DFT results

* Al substituting for Co at the coincidence interface of B20 CoSi(001) with Ti-terminated TiN(111), Γ = 1/1.15 atoms/nm², 6:15 interface supercell, twisted by 0°, TiN lattice strained 1.5% and -2.4%: r2SCAN meta-GGA (remark: not checked against measurements; an idealized interface, with no sites tried inside the TiN; r2SCAN probably overstates its magnetism; the host has moments that may be an artifact; the interface was relaxed in a higher electronic state) ΔE_seg for the lowest-energy segregation site, bulk CoSi substitutional reference (negative = attractive) -1.30 eV
* hydrogenation of the surface acac ligand to Hacac* by CH₃CH₂OH*, leaving CH₃CH₂O*, on Pt(111), Hacac: acetylacetone (enol), acac: acetylacetonate: rev-vdW-DF2 O–H distance in the transition state, breaking bond 1.22 angstrom, O-H bond length in the transition state (forming bond) 1.21 angstrom, abs(ν_imag) at the TS, rigid slab 797 cm-1, total net Bader charge of the adsorbed species in the TS geometry -0.24 e, ZPE(TS) − ZPE(reactant state) -0.12 eV
* purple plague (space group Fm3̄m), dissolved Re, chemical potentials bounded by the elemental phases or spontaneous vacancy formation, competing compounds not considered: r2SCAN meta-GGA (remark: this method missed its lab check; this route is in doubt) equilibrium activation energy for diffusion by the Al vacancy mechanism, relative to its most stable site (Au-rich limit) 2.49 eV, equilibrium activation energy for diffusion by the Al vacancy mechanism, relative to its most stable site (Al-rich limit) 5.40 eV
* β-silicon nitride, interstitial hydrogen paired with aluminum at the silicon position, spin state with total moment 0 μB for defect charge 0 and 1 μB for defect charge -1, metastable form of the defect at charge 0: HSE06 hybrid DFT (remark: one charge is never the lowest (negative U)) ΔQ in the one-dimensional configuration coordinate diagram (0/-1) 1.92 amu^½ Å, maximum atomic displacement between charge states 0 and -1 1.10 angstrom
* F-covered Si₀.₅Ge₀.₅(100) surface (2×1, 1 F on each dimer atom), etch step F2(g) → F (on a further Ge and a further Ge) + F (on the site's neighbour Ge), with the surface's Ge-Ge parted (the first reaction of F2 near the Si-Ge back bond of (*Ge)(*GeF)(*Si)SiF), near the site: one Ge that starts bonded to Si at 2.39, Ge at 2.44, Ge at 2.44 and Ge at 2.45 Å, 1.22 nm² cell: HSE06-D3(BJ)//r2SCAN+rVV10 (remark: its k-points omit Γ, so the gap may be too wide; one random arrangement of the alloy) theoretical electronic gap of the starting thin slab model, counting surface states 1.82 eV, E_HOMO − E_vac of the slab before reaction -7.36 eV, energy of the lowest unoccupied state of the initial slab, referenced to vacuum -5.54 eV, theoretical band gap of the thin slab at the transition state, including surface states 1.37 eV, theoretical gap between the highest occupied and lowest unoccupied levels of the thin slab with adsorbed products, including surface states 1.62 eV
* reaction Ru(CH3C(CH2)CHC(CH2)CH2)(dmpd)* → Ru(dmpd)* + CH3C(CH2)CHC(CH2)CH2* on Ru(10-15), dmpd: 2,4-dimethylpentadienyl: optB88-vdW//rev-vdW-DF2 (remark: the same calculation in rev-vdW-DF2 missed its lab check; only an estimate, as no saddle converged) forward barrier Ea,fwd, referenced to the adsorbed reactant 0.64 eV
* amorphous multicomponent oxide with In, Ga and Zn cations in a mole ratio of 5:1:6, O atom (neighbours Zn at 1.94 Å (which has 3 O), Zn at 1.98 Å (4 O), Zn at 1.98 Å (4 O), In at 2.16 Å (5 O); 3.17 Å from the defect) at an O vacancy (charge +2; the missing O was bonded to 1 In and 2 Zn; nearest metals In at 2.2 Å, Zn at 2.7 Å, Zn at 2.8 Å, Zn at 2.8 Å and Zn at 3.0 Å), 1 eV broadening, energies calibrated against the measured ZnO peak: r2SCAN with half a core hole (remark: not checked against measurements; a learned potential made the glass; includes a lasting rearrangement of the glass) O K-edge XANES peak height (absolute cross section, peak 1 of 2) 1.05 Mb, O K-edge XAS peak cross-section (peak 2 of 2) 1.05 Mb
* MgZnSe₂ (space group P4̄m2), interstitial chlorine, chemically ordered alloy: HSE06 hybrid DFT (remark: a lower state may be missing; the host's gap may be too narrow; the guest may have taken a host atom's site; this method missed its lab check) (1−/1+) defect level above the top of the valence band 1.61 eV, (1−/1+) defect level below the bottom of the conduction band 1.33 eV
* tungsten (space group Im3̄m), randomly placed F atoms on W sites, 3.0 defects per 100 lattice sites: r2SCAN on PBEsol geometries (remark: many defects may have changed form on relaxing) Fermi-level DOS per atom 0.42 states/(eV atom)
* α-cristobalite SiO2(101) with 4.9 single silanols per nm², band of the antisymmetric Si-O stretch of O bonded to two Si and Y (one mode per cell) at the reacting site before the step Y-O-H* + HfCl4 → Y-O-HfCl3* + HCl (earlier: YCp3 binds at O-H and loses Cp as CpH, then H2O replaces the grafted group's Cp with OH, releasing CpH (twice)), 1.6 nm² cell: rev-vdW-DF2 (remark: such values missed their lab check in r2SCAN+rVV10; one OH had gained or lost an atom beforehand, which the equation doesn't show) harmonic vibrational frequency 1021 cm-1
* Al diffusion along the coincidence interface of Ru(0001) with O-terminated α-quartz SiO2(0001), coincidence-site match of 13:4 surface cells, θ = 13.9°, SiO₂ strain -0.9%, -0.9%: RPBE (remark: the same calculation in r2SCAN missed its lab check; an idealized interface; may depend on the cell's width) Al interstitial(cy) migration barrier along [21̄1̄0] 1.83 eV, Al interstitial(cy) migration barrier along [011̄0] 1.83 eV
* O_i near the interfaces of ZrO₂ with a SiO₂ interlayer on Si(001), 0.2 Å into the amorphous SiO2 from interface 3, the second interface of SiO2 with ZrO2, bonded to 1 O + 2 Zr at charge 0, bonded to 2 Zr at charge -2: HSE06 hybrid DFT (remark: one site in one model; one charge is only metastable; the defect moves or rebonds away from this site; not converged with the cell's size; its depth differs with its charge; this method missed its lab check) (0/-1) charge transition level above the Si VBM -0.26 eV, E_CBM(Si) − ε(0/-1) 1.38 eV, (0/-1) charge transition level above the VBM of amorphous ZrO₂ 3.04 eV, E_CBM(a-ZrO₂) − ε(0/-1) 2.02 eV, (0/-1) charge transition level above the VBM of amorphous SiO₂ 3.59 eV, E_CBM(a-SiO₂) − ε(0/-1) 3.88 eV
* a 4-atom Sn cluster on monolayer h-BN, lowest form found, unreacted with the surface: DFT (PBEsol) (remark: the same calculation in r2SCAN+rVV10 missed its lab check; the program warned about an electronic state) cluster binding energy per atom with respect to atoms in vacuum (> 0 if bound) 2.58 eV
* (100) surface of silicon, initially bare with p(2×2) buckled dimers, after addition of 10.2 chlorine atoms per square nanometer, one impact of a neutral 15 eV Ar atom, incident along the normal, aimed at a point 0.1 Å from the middle of the widest gap between the top atoms, trajectory axis 0.29 Å from Cl sitting 1.1 Å below the top and 0.60 Å from Si sitting 3.0 Å below the top, slab temperature 0 K, depth below the host's uppermost atom (above it counts as negative): r2SCAN molecular dynamics (remark: one trajectory, not a mean) total kinetic energy of the slab atoms after 1.3 fs 0.00 eV, total kinetic energy of the slab atoms after 8.9 fs 0.00 eV, total kinetic energy of the slab atoms after 16.7 fs 0.02 eV, total kinetic energy of the slab atoms after 25.2 fs 1.02 eV, total kinetic energy of the slab atoms after 29.7 fs 3.57 eV, total kinetic energy of the slab atoms after 53.5 fs 11.44 eV
* w-aluminum nitride, vacancy on the nitrogen sublattice paired with silicon at the aluminum position, charge -1, spin 1/2, about Cs symmetry, nucleus: N with 4 Al at 1.88 to 2.00 Å, 2.0 Å from the atom with the most spin, mean of 2 alike: HSE06 hybrid DFT principal component of A(¹⁴N) with the smallest absolute value 16.7 MHz, intermediate-magnitude principal value of the ¹⁴N hyperfine tensor 16.8 MHz, A(¹⁴N) principal value (largest in magnitude) 20.9 MHz, core-polarization contribution to the ¹⁴N isotropic hyperfine coupling constant -0.94 MHz
* H interstitial in amorphous In-Si-Zn-O (In:Si:Zn = 3:1:2), sample #1, 145 atoms: HSE06 + transition-state theory with r2SCAN prefactors (remark: a learned potential made the glass; the activation energy is too high, to judge by measurements on In-Ga-Zn oxides) log10 of the defect diffusion coefficient in cm²/s for charge state +1 at 100 °C -18.8, log10 of the defect diffusion coefficient in cm²/s for charge state +1 at 200 °C -15.1, log10 of the defect diffusion coefficient in cm²/s for charge state +1 at 300 °C -12.7, log10 of the defect diffusion coefficient in cm²/s for charge state +1 at 400 °C -11.1
* SiH₂Cl₂* → SiH₂Cl* + Cl* on Si-terminated NiSi₂(111) with 8.7 Cl nm⁻² preadsorbed, periodic surface cell of 1.15 square nanometres: optB88-vdW//rev-vdW-DF2 (remark: the same calculation in rev-vdW-DF2 missed its lab check on clean surfaces' barriers; the surface itself rearranges; the barrier may be too high, as the path starts above the reactants' lowest state; the layer rearranges into a higher form than its reference, and a lower one may exist) forward barrier Ea,fwd, referenced to the adsorbed reactant 3.16 eV
* zinc-blende ZnSe, selenium interstitial, most stable configuration of each charge state: HSE06 hybrid DFT (remark: not checked against measurements) lowest principal elastic dipole moment at charge +1 and EF = Ev (positive sign: defect expands the lattice) 9.8 eV, middle eigenvalue of the elastic dipole tensor, charge state +1, EF at the valence band maximum (positive for lattice expansion) 13.6 eV, largest eigenvalue of the defect force-dipole tensor at charge +1, with the Fermi level at the valence band edge (positive when the defect expands the lattice) 14.8 eV
* surface reaction SiI₂OCH(CH₃)₂_ads → SiIOCH(CH₃)₂_ads + I_ads on Ti₅Si₃(0001), Si/Ti termination: rev-vdW-DF2 (remark: the program warned about an electronic state; the barrier may be far too high, as the path may not begin at the reactant's lowest pose) Si–I distance in the transition state, breaking bond 3.10 angstrom, abs(ν_imag) at the TS, rigid slab 22 cm-1, total net Bader charge of the adsorbed species in the TS geometry -0.95 e, ZPE(TS) − ZPE(reactant state) -0.02 eV
* monoclinic zirconia (space group P2₁/c), tantalum at the zirconium position paired with silicon at the zirconium position, charge -1, atom: Si with 3 O at 1.74 to 1.79 Å, part of the defect: HSE06 ΔSCF on r2SCAN geometries (remark: such values missed their lab check; the frozen core may make Si's shifts 10 to 20% too large) Si 2p BE shift referenced to the silicon-on-zirconium defect with charge 0 -3.25 eV
* O vacancy near the SiO₂/4H-SiC(112̄0) interface, 5.0 Å into the amorphous SiO2 from interface 1, total charge 0, reaction: Si-Si + H2 → Si-H + H-Si: r2SCAN+rVV10 (remark: one path at one site in one model; not checked against measurements) EIS − E(site⁰) − E(H₂, gas) 0.02 eV, transition-state energy relative to the isolated neutral site and gas-phase H₂ 1.90 eV, final-state energy, EFS, with the bare neutral site and H₂ in the gas phase as the energy zero -1.07 eV
* amorphous multicomponent oxide with In, Ga and Zn cations in a mole ratio of 10:1:1, O atom (bonded to 3 In and 1 Zn; 3.10 Å from the defect) at an O vacancy (charge +2; the missing O was bonded to 2 In and 1 Zn; nearest metals Zn at 1.9 Å, In at 2.2 Å, In at 2.3 Å, In at 3.2 Å and In at 3.5 Å): r2SCAN meta-GGA (remark: not checked against measurements; a learned potential made the glass; without the cell's charged background, about 0.2 eV higher per unit of positive charge; with the core hole its sign may differ) initial-state O 1s core-level shift (CLS) from the mean O binding energy in the defect-free film 0.39 eV, defect-induced initial-state shift in the O 1s binding energy of the same atom 0.02 eV
* MgZn₇Se₈ (space group F4̄3m), cadmium at the magnesium position, ordered alloy, under the most favorable growth conditions for the defect, Δμ_Cd = 0 eV and Δμ_Mg = -1.42 eV relative to the elemental phases: r2SCAN with HSE06 band edges (remark: not checked against measurements) formation energy (charge +2, Fermi level at VBM) 1.03 eV, formation energy (charge 0, Fermi level at VBM) 0.06 eV, defect formation energy at mid-gap 0.06 eV
* gas-phase protolysis Pt(acac)2 + CH3CH(CH3)OH → Pt(CH3CH(CH3)O)(acac) + Hacac, Hacac: acetylacetone (enol), acac: acetylacetonate: PBE0-D3(BJ)//ωB97X-D3(BJ) (remark: the same calculation in ωB97M-V missed its lab check on activation energies; the saddle lies below the separated products) Δ‡H at 298 K (singlet PES, referenced to separated reactants) 100.3 kJ/mol